Calculated properties

L12 NbRu3, uniaxial strain ε = +2.4% along [110] | DFT (PBEsol) (remark: doubtful) | ΔE vs. the undeformed cell: 7.661 meV/atom
B-Ta2O5 [C2/c], +2.25% uniaxial strain along [100], other dimensions held | TM | ΔE vs. the undeformed cell: 5.173 meV/atom | uniaxial stress (tension positive): 6.591 GPa